{"formula": "TlAgI2", "sg": "I4/mcm", "xc": "r2SCAN+rVV10", "elastic constant C11 [GPa]": 35.4, "elastic constant C12 [GPa]": 18.9, "elastic constant C13 [GPa]": 18.5, "elastic constant C33 [GPa]": 41.1, "elastic constant C44 [GPa]": 9.9, "elastic constant C66 [GPa]": 11.9}
{"formula": "Na6Po2O", "sg": "P-3m1", "xc": "DFT-r2SCAN", "ΔE(VB1–VB2) [eV]": 0.32}
{"formula": "Ca4AgZn3", "sg": "Pmm2", "xc": "DFT-r2SCAN", "real part ε1 of the complex permittivity for 633 nm light": -11, "ε″(633 nm)": 7.0}
{"formula": "Nb2SeS3", "sg": "P3m1", "xc": "r2SCAN+rVV10", "interband ε2 at 0.5 eV": 1.7, "interband ε2 at 0.75 eV": 0.79, "interband ε2 at 1 eV": 2.6, "interband ε2 at 1.25 eV": 5.5, "interband ε2 at 1.5 eV": 4.9, "interband ε2 at 2 eV": 5.9}